First-principles data

Crystal; Symmetry; Method; G [GPa]; Modulus of elasticity in tension [GPa]
ThCo2B2; I4/mmm; r²SCAN; 112; 277